First-principles data

compound	case	functional	remark	result
N in place of one Mo atom 1.1 Å below the Si-terminated tetragonal MoSi2(112) surface	N relaxes off the site	RPBE on rescaled rev-vdW-DF2 geometries	the same calculation in rev-vdW-DF2 missed its lab check on pure metals	substitutional incorporation energy (N source: gaseous NH3 minus 3/2 H2, Mo sink: crystalline Mo) 3.35 eV; solute segregation energy (zero at the corresponding site 5.0 Å deep, negative where this site is more stable) -1.96 eV
cubic In2O3	W–vacancy defect pair (W_{In}–V_{In}), charge 0, on the In site with 6 O at 2.18 Å and the In site with 6 O at 2.13 to 2.23 Å	r2SCAN meta-GGA	such values missed their lab check, which had only other elements	In 3d EB(defective) − EB(pristine) in the initial-state picture for an atom 2.9 Å from the defect centre 0.09 eV; In 3d EB(defective) − EB(pristine) in the initial-state picture for an atom 3.0 Å from the defect centre 0.06 eV; In 3d EB(defective) − EB(pristine) in the initial-state picture for an atom 3.2 Å from the defect centre 0.36 eV; initial-state In 3d core-level shift (CLS) in binding energy vs. pristine bulk, mean over 2 atoms 4.4 Å from the defect centre -0.53 eV; In 3d EB(defective) − EB(pristine) in the initial-state picture for an atom 5.0 Å from the defect centre -0.61 eV
CH3N(CH3)CHCH2 on Al/Ni-terminated NiAl(110)	-	rev-vdW-DF2	this method missed its lab check	adsorption energy E_ads (negative = bound) -0.94 eV; formation energy relative to CH4(g), NH3(g) and H2(g) 3.48 eV
HI adsorbed on the (110) facet of Mo5Si3 with Si as the terminating layer	-	detailed balance with unit sticking on rev-vdW-DF2	this method missed its lab check on binding energies; some starts fell apart, so it may be short-lived	log10 of the rate constant for desorption in s⁻¹ at 200 °C 10.3; log10 of the rate constant for desorption in s⁻¹ at 300 °C 11.1; log10 of the rate constant for desorption in s⁻¹ at 400 °C 11.7